{"formula": "Sb3Te2", "sg": "R-3m", "case": "(01-12) surface", "xc": "r2SCAN+rVV10", "work function [eV]": 4.29}
{"formula": "CaCu4Sn2(110) surface", "sg": "#140", "xc": "r2SCAN meta-GGA", "work function [eV]": 3.05}
{"formula": "NaBC", "sg": "P63/mmc", "xc": "G0W0 from r2SCAN", "calculated G₀W₀ gap [eV]": 2.03}
{"formula": "Sc3Se", "sg": "#62", "xc": "r2SCAN meta-GGA", "mass per unit volume [g/cc]": 4.07, "decomposition energy (negative if stable) [meV atom⁻¹]": 30, "cohesive energy per atom [eV/atom]": 4.54, "density of states at the Fermi level [per eV per atom]": 0.56}